Simulation summary

A neutral O atom on C's site in 4H-SiC(11$\bar{2}$0) with hydrogen surface termination (in-plane supercell area of 1.07 nm²) was studied in HSE06-D3(BJ)//r2SCAN+rVV10 (remark: r2SCAN+rVV10 missed its lab check; includes a rearrangement of the surface; the dopant has lost some of that site's bonds), where its segregation energy from the fifth atomic layer to the fourth atomic layer (negative if favourable) equals 0.14 eV.